Computed values

compound, symmetry, case, theory, result
orthorhombic Al4Pt2WTi, Pmm2, (001) plane strained biaxially by -1%, DFT (r2SCAN), longest center-to-vertex distance in the Pt coordination polyhedron 2.867 Å; lattice strain perpendicular to the (001) planes 0.874 %
orthorhombic PtMoTiSi3, Amm2, under uniaxial strain of +2.4% in the [001] direction, DFT (PBEsol), longest center-to-vertex distance in the Pt coordination polyhedron 2.363 Å; average strain perpendicular to the loading direction -0.709 %
WNi5PtCu5, Cm, at 2.5 GPa, DFT (r2SCAN), longest center-to-vertex distance in the Pt coordination polyhedron 2.626 Å; volume change -1.165 %
monoclinic Pt2K4Te3Se, Cm, (100) plane strained biaxially by -0.8%, DFT (r2SCAN), longest center-to-vertex distance in the Pt coordination polyhedron 2.651 Å; lattice strain perpendicular to the (100) planes 0.600 %
orthorhombic NiPt, Pmmn, under uniaxial strain of -2% in the [001] direction, DFT (PBEsol), longest center-to-vertex distance in the Pt coordination polyhedron 2.723 Å; average strain perpendicular to the loading direction 0.724 %
Nb4CoPt3Al4, Pm, -0.8% uniaxial strain along [010], DFT (r2SCAN), longest center-to-vertex distance in the Pt coordination polyhedron 2.542 Å; average strain perpendicular to the loading direction 0.341 %
triclinic C16H12N2O8PtS4, P-1, P = 8 GPa, r²SCAN+D3(BJ), longest center-to-vertex distance in the Pt coordination polyhedron 2.293 Å; volume change -20.17 %
orthorhombic PtNiNb5Ti, Pmm2, (100) plane strained biaxially by -0.75%, DFT (r2SCAN), longest center-to-vertex distance in the Pt coordination polyhedron 2.878 Å; lattice strain perpendicular to the (100) planes 0.455 %
orthorhombic Ga3PtY4, Imm2, -, DFT (r2SCAN), longest center-to-vertex distance in the Pt coordination polyhedron 3.037 Å
monoclinic Cu5PtCo, Cm, (001) plane strained biaxially by +2%, DFT (PBEsol), longest center-to-vertex distance in the Pt coordination polyhedron 2.663 Å; lattice strain perpendicular to the (001) planes -1.656 %
monoclinic Pt2SnSe6, C2/m, under uniaxial strain of +0.5% in the [010] direction, r²SCAN+D3(BJ), longest center-to-vertex distance in the Pt coordination polyhedron 2.522 Å; average strain perpendicular to the loading direction -0.165 %
PtPdSi, Amm2, +1.5% uniaxial strain along [100], DFT (r2SCAN), longest center-to-vertex distance in the Pt coordination polyhedron 2.926 Å; average strain perpendicular to the loading direction -0.606 %